Computed values

Calculations on a (201)-oriented orthorhombic lithium zinc phosphate surface [Pna2$_1$, no. 33] with r2SCAN (remark: may be polar) yield a specific surface energy of 0.77 J/m².
With r2SCAN, we obtain for Fe3Pd13 [Amm2] a largest atomic magnetic moment of 3.56 μB, a μ_0M_s of 0.72 T, a modulus of the electron spin polarization P(E$_F$) of 61 % and a FM stabilisation energy against the most favourable competing order of 58 meV per magnetic atom.
Calculations on tetragonal Ti$_3$GeO$_8$ [I$\bar{4}$2m, no. 121] with HSE06 yield a theoretical band gap E$_g$ of 4.32 eV.
Calculations on orthorhombic Zn$_4$SeS$_3$ [Pmm2, no. 25] with r2SCAN+rVV10 yield a crystallographic density D$_x$ of 4.52 g/cc, a ΔE vs. competing phases of 6 meV/atom and an E$_{coh}$ of 3.26 eV atom⁻¹.
With r2SCAN, we obtain for a (001)-oriented orthorhombic ZnCa$_3$ surface [Cmcm, no. 63] an E$_{vac}$ − E$_F$ of 2.69 eV.
With Boltzmann equation in PET-OMat, on a structure that the potential relaxed and DFT didn't, we obtain for VOF2 [Cc] (temperature: 300) an average phonon broadening relative to mode frequency at 300 K from the BTE with a machine-learning force field of 2.44 %, a wave-like tunneling fraction of κ$_L$ at 300 K from the Boltzmann transport equation with a machine learning potential of 6.34 %, a relative contribution of four-phonon processes to the scattering of heat-carrying modes at 300 K, from the Boltzmann transport equation with a machine-learned potential of 15.8 % and a phonon mean free path at 50% cumulative lattice thermal conductivity at 300 K (BTE, machine-learning potential) of 8.2 nm.
Calculations on triclinic FeB$_2$O$_4$ [P$\bar{1}$, no. 2] with r2SCAN+U (remark: without scattering by spins) yield a κ$_{ph}$,a (300 K, r2SCAN+U BTE) of 18.64 W/m-K, a b-axis lattice thermal conductivity κ$_l$ at T = 300 K from Boltzmann transport theory at the r²SCAN+U level of 10.53 W/m-K, a c-axis lattice thermal conductivity at 300 K from the Boltzmann transport equation with r2SCAN+U of 10.38 W/m-K, a phonon thermal conductivity κ$_{ph}$ in the direction where it is highest, from the Boltzmann equation with r2SCAN+U at 300 K of 18.71 W/m-K and an orientation-averaged κ$_{ph}$ at 300 K with all elements monoisotopic (Boltzmann transport, r2SCAN with a Hubbard U correction) of 13.32 W/m-K.
Calculations on tetragonal WSi [P4/nmm, no. 129] with r2SCAN yield a r.m.s. velocity on the Fermi surface of 5.91 10⁵ m/s, an a-axis plasma frequency of 3.44 eV, a b-axis plasma frequency of 3.44 eV and a c-axis plasma energy ħω_p of 3.39 eV.
Calculations on La6Ge3N2 [I4/mmm] with Boltzmann equation in r2SCAN yield a proportion of κ$_L$ due to wave-like phonon tunnelling at 300 K (Boltzmann equation, r2SCAN) of 14.97 % and a mode-averaged phonon linewidth normalized by frequency at 300 K with the r2SCAN meta-GGA of 4.6 %.
Calculations on AlGe2Bi [I-42d] with r2SCAN+rVV10 yield a formation energy of 0.13 eV atom⁻¹.
Calculations on MgV3O8 [P21/c] with r2SCAN+U yield a crystallographic density D$_x$ of 3.40 g/cc and a ΔE vs. competing phases of 3 meV/atom. Measurements on MgV3O8 (orthorhombic) find a density of 3.39 g/cm³ (observed).
Calculations on Zn2Te3O8 [C2/c] with Boltzmann equation in r2SCAN yield a proportion of κ$_L$ due to wave-like phonon tunnelling at 300 K (Boltzmann equation, r2SCAN) of 24.62 %, a max-to-min anisotropy ratio of the phonon thermal conductivity at 300 K from r²SCAN BTE calculations of 1.50, a worst-direction phonon thermal conductivity k$_{ph}$ at 300 K (Boltzmann transport, r2SCAN) of 1.51 W/m-K, a mode-averaged phonon linewidth normalized by frequency at 300 K with the r2SCAN meta-GGA of 3.7 % and a r²SCAN-calculated mean κ$_{ph}$ at 300 K of 1.8 W/m-K.
With r2SCAN+rVV10, we obtain for rhombohedral In$_3$Se$_2$S$_2$ [R$\bar{3}$m, no. 166] an a-axis plasma frequency of 4.08 eV, a b-axis plasma frequency of 4.08 eV, a c-axis plasma energy ħω_p of 1.13 eV and a plasma frequency maximized over polarization directions of 4.08 eV.
With r2SCAN's bands fitted to HSE06's (with spin-orbit coupling), we obtain for Cu2GaAlTe4 [I-4] (temperature: 600, bands: hse06, carriers: electrons, doping: 19) an input bandgap (HSE06+SOC) of 1.39 eV.
Calculations on orthorhombic Ga$_2$Ni$_3$Sr [Cmmm, no. 65] with r2SCAN yield a cell volume per atom of 15.7 Å^3/atom.
Calculations on Mo2TeSe3 [P3m1] with Boltzmann equation in r2SCAN+rVV10 yield a proportion of κ$_L$ due to wave-like phonon tunnelling at 300 K (Boltzmann equation, r2SCAN) of 0.16 %, a max-to-min anisotropy ratio of the phonon thermal conductivity at 300 K from r²SCAN BTE calculations of 21.84, a worst-direction phonon thermal conductivity k$_{ph}$ at 300 K (Boltzmann transport, r2SCAN) of 1.75 W/m-K, an average phonon broadening relative to mode frequency at 300 K from the BTE with the r2SCAN functional of 0.34 % and an average κ$_{lat}$ (r2SCAN+vdW, 300 K) of 26.14 W/m-K.